First-principles data

Within r²SCAN+U+rVV10, PbMnVCl₆ [P3̄1c, no. 163] is found to have a conduction-band effective mass of 1.20 m0.
Within DFT-r2SCAN, ScZrCu₂ [P4/mmm, no. 123] is found to have an ε″ (interband, 3 eV) of 8.6 and an ε″ (interband, 5 eV) of 7.6.
Within DFT-r2SCAN, NiRh₄ [Immm, no. 71] is found to have a L* (CIELAB colour) of 92, a redness (a*) of 0.00, a CIE 1976 b* coordinate of 3 and a colour coordinate C* (CIELAB) of 3.
Within r²SCAN+rVV10, KIO₂Cl₂ [Cmcm, no. 63] is found to have an effective electron mass in the a direction of 0.79 m0, a c-axis electron effective mass of 15 m0 and a me* along b of 24 m0.
Pt₂SnSe₆ [C2/m, no. 12] was studied in r²SCAN+rVV10, where its normalized first moment of the occupied Se 4p projected density of states about the VBM equals -3.17 eV.
VMnRh₂ [P4/mmm, no. 123] was studied in DFT-r2SCAN, where its magnitude of CQ(Mn) equals 1.65 MHz, its highest Mn NQR frequency equals 0.496 MHz, its EFG Vzz (Rh) equals 4.43 ×10²¹ V/m² and its EFG asymmetry (Rh) equals 0.62.
Sr₂Au₆Al₃ [R3̄c, no. 167] was studied in DFT-r2SCAN, where its 5d orbital population per Au atom (occupied states) equals 9.7, its centroid of the occupied Au 5d PDOS (EF = 0) equals -4.93 eV, its 3p orbital population per Al atom (occupied states) equals 2.6 and its centroid of the occupied Al 3p PDOS (EF = 0) equals -3.57 eV.
MgPdAuSn [F4̄3m, no. 216] was studied in DFT-r2SCAN, where its volume equals 17.9 Å³/atom.
Within r²SCAN+U+rVV10, CuSn(NH3)2(OH)6 [P-1] is found to have an AFM–PM transition temperature TN of 4.3 K, a mean-field ordering temperature of 6.6 K, a Curie–Weiss temperature of -5.5 K, a total magnon bandwidth W_mag of 3.7 meV, a spin-wave velocity along the fastest direction of 2.9 km s⁻¹ and a smallest spin wave velocity of 0.89 km s⁻¹.
CrFe₇ [I4/mmm, no. 139] was studied in DFT-r2SCAN, where its magnetization M equals 1.85 μB/atom.
Within r²SCAN shifted to the HSE06 gap, Ba3Zn6Si4TeO20 [C2/m] is found to have a long-wavelength index of refraction of 1.75, an electronic dielectric constant of 3.05, a refractive index n (λ = 589 nm) of 1.77, an optical birefringence (λ → ∞) of 0.026, a birefringence at 589 nm of 0.027 and an Abbe number Vd of 54.
Within r²SCAN+rVV10, C₁₆H₁₂O₃ [P2₁, no. 4] is found to have an average atomic basin volume of carbon from Bader analysis of 9.6 Å^3, an average atomic basin volume of hydrogen from Bader analysis of 6.5 Å^3 and an average atomic basin volume of oxygen from Bader analysis of 16.1 Å^3.
Within r²SCAN+U+rVV10, TlSrMnBr₆ [P3̄, no. 147] is found to have an average atomic basin volume of thallium from Bader analysis of 27.0 Å^3, an average atomic basin volume of strontium from Bader analysis of 20.0 Å^3, an average atomic basin volume of manganese from Bader analysis of 12.6 Å^3 and an average atomic basin volume of bromine from Bader analysis of 38.8 Å^3.
Sc₄Ni₂PdCu [R3̄m, no. 166] was studied in DFT-r2SCAN, where its resistivity × MFP, worst axis equals 10.9 ×10⁻¹⁶ Ω m².
LiAc₆Si₂S₁₄ [P3, no. 143] was studied in r²SCAN+rVV10, where its resistivity × MFP, worst axis equals 185 ×10⁻¹⁶ Ω m² and its spin polarization P of the electric current equals -50 %.
MnH₂I₅ [P1, no. 1] was studied in r²SCAN+U+rVV10, where its conduction-band effective mass equals 1.60 m0.
V2RhC [P63/mmc] was studied in DFT-r2SCAN, where its bulk elastic modulus equals 259 GPa.
Within DFT-r2SCAN, CsK2(CO3)2 [C2/m] is found to have a dNN(C–O) of 1.28 angstrom, a dNN(K–O) of 2.74 angstrom and a dNN(Cs–O) of 3.06 angstrom.
Sr₂CrPt₄Ge₃ [P4̄m2, no. 115] was studied in DFT-r2SCAN, where its 4p orbital population per Ge atom (occupied states) equals 3.1 and its centroid of the occupied Ge 4p PDOS (EF = 0) equals -3.65 eV.
Sc₄IrZn₂Ga [R3̄m, no. 166] was studied in DFT-r2SCAN, where its bulk elastic modulus equals 103 GPa.
La(OH)₂F [P2₁/m, no. 11] was studied in DFT-r2SCAN, where its conduction-band effective mass equals 0.75 m0.
Within r²SCAN+rVV10, C₂₄H₂₆O₆S₂ [P1̄, no. 2] is found to have an E above hull of 170 meV atom⁻¹, an energy of cohesion of 4.88 eV/atom and a calculated density of 1.43 g/cm³.
Ca₂In₈Bi [P4/mmm, no. 123] was studied in DFT-r2SCAN, where its 5s orbital population per In atom (occupied states) equals 1.3, its centroid of the occupied In 5s PDOS (EF = 0) equals -5.04 eV, its 5p orbital population per In atom (occupied states) equals 2.0, its centroid of the occupied In 5p PDOS (EF = 0) equals -2.88 eV, its 6s orbital population per Bi atom (occupied states) equals 1.8 and its centroid of the occupied Bi 6s PDOS (EF = 0) equals -10.72 eV.
Within DFT-r2SCAN, K2HgNp3O12 [C2/m] is found to have a me* along b of 22 m0.
Rh₂VSn [I4/mmm, no. 139] was studied in DFT-r2SCAN, where its 4d orbital population per Rh atom (occupied states) equals 8.4, its centroid of the occupied Rh 4d PDOS (EF = 0) equals -2.71 eV, its 3d orbital population per V atom (occupied states) equals 3.7, its centroid of the occupied V 3d PDOS (EF = 0) equals -1.55 eV, its 5s orbital population per Sn atom (occupied states) equals 1.3 and its centroid of the occupied Sn 5s PDOS (EF = 0) equals -8.48 eV.
Within DFT-r2SCAN, Mg₂Pd₂Pt₄B [I4/mmm, no. 139] is found to have an ε″ (interband, 0.5 eV) of 45, an ε″ (interband, 0.75 eV) of 42, an ε″ (interband, 1 eV) of 30, an ε″ (interband, 1.25 eV) of 29, an ε″ (interband, 1.5 eV) of 40 and an ε″ (interband, 2 eV) of 28.
Within DFT-r2SCAN, CaMg₃Ni [Cmmm, no. 65] is found to have a resistivity × MFP, worst axis of 15.9 ×10⁻¹⁶ Ω m².
Sc3SnO [P4/mbm] was studied in DFT-r2SCAN, where its partial DOS of Sc 3d states at EF per eV and Sc atom equals 0.88, its partial DOS of Sn 5s states at EF per eV and Sn atom equals 0.015, its partial DOS of Sn 5p states at EF per eV and Sn atom equals 0.12 and its partial DOS of O 2p states at EF per eV and O atom equals 0.032.
Within DFT-r2SCAN, Sr₄AuSn [C2/c, no. 15] is found to have a ΔHf of -0.58 eV/atom.
EuCuCmTe3 [Cmcm] was studied in r²SCAN+rVV10, where its E above hull equals 0.0 meV atom⁻¹, its energy of cohesion equals 4.36 eV/atom, its calculated density equals 7.97 g/cm³, its M_tot equals 7 μB per formula unit and its E_form (SOC) equals -1.315 eV/atom.
Within DFT-r2SCAN, Y₈NSe₃S₄ [R3̄m, no. 166] is found to have a Bader partial charge averaged over Y sites of 1.71 e, a Bader partial charge averaged over N sites of -2.15 e, a Bader partial charge averaged over Se sites of -1.58 e and a Bader partial charge averaged over S sites of -1.71 e.
Within r²SCAN+rVV10, ZnCl₂·3H₂O [P1̄, no. 2] is found to have an average atomic basin volume of zinc from Bader analysis of 10.5 Å^3, an average atomic basin volume of oxygen from Bader analysis of 17.8 Å^3, an average atomic basin volume of hydrogen from Bader analysis of 2.2 Å^3 and an average atomic basin volume of chlorine from Bader analysis of 31.3 Å^3.